Simulation summary

[r²SCAN] Nb5Si3 [Fmmm], Ga substituting for Nb (site 1 of 3), 1 in 20: cell parameter a = 9.265 Å, b-axis length = 9.273 Å, cell parameter along the c axis = 11.91 Å, mean dopant-site bond length (CN = 4) = 2.540 Å, per-atom volume change ΔV/V0 = -0.734 %
[HLE16] Cu3TiO4 [P2/m], neutral Cu-site vacancy (V_{Cu}) (site 3 of 3), 32-atom supercell: total spin magnetic moment of the cell = 2.999 μB, maximum atom-resolved spin moment = 0.495 μB